DFT results

Within one-shot HSE06 on r2SCAN+rVV10 orbitals and geometries, a polar o-phase (Pca21) ZrO$_{2}$ (010) film with 6 layers of metal ions and vacuum on both sides (polar axis ∥ c, biaxial strain ε = -3%, uncapped) (remark: not checked against measurements; the k-mesh can miss a band edge) is found to have an IE (higher-E$_{vac}$ face) of 8.42 eV, an IE (lower-E$_{vac}$ face) of 8.39 eV, an E$_{vac}$ − E$_{CBM}$ at the surface with the higher vacuum level of 3.31 eV, an electron affinity E$_{ea}$ of the termination with the lower vacuum energy of 3.27 eV and a calculated VBM–CBM gap (counting any surface states) of 5.12 eV.
an isolated slab with 4 metal-atom layers built from bulk P42/nmc HfO$_{2}$ in the (001) orientation (orientation given in the axes of a 3.6 × 3.6 × 5.2 Å cell, both faces clean) was studied in HSE06 on r2SCAN+rVV10 geometries (remark: not checked against measurements; it may have no barrier to the lower form; only metastable; the k-mesh can miss a band edge), where its ionisation energy (mean of both faces) equals 8.42 eV, its E$_{vac}$ − E$_{CBM}$ averaged over both faces equals 3.03 eV and its calculated VBM–CBM gap (counting any surface states) equals 5.39 eV.